| Formula | Space group | System | Method | Remark | Result |
|---|---|---|---|---|---|
| YScCr2O8 | I-4m2 | - | DFT-r2SCAN | - | average DOS within approximately ±0.4 eV of the Fermi level 0.335 states/eV per atom; spin polarisation near the Fermi level 99.73 %; maximum atom-resolved spin moment 0.935 Bohr magnetons |
| V3MnIr4 | Cmmm | copper dopant on an iridium site (site 2 of 2), 1-in-16 replacement | DFT-r2SCAN | doubtful | average DOS within approximately ±0.4 eV of the Fermi level 0.728 states/eV per atom; spin polarisation near the Fermi level -21.06 %; net spin magnetisation per cell 1.452 Bohr magnetons; maximum atom-resolved spin moment 3.409 Bohr magnetons |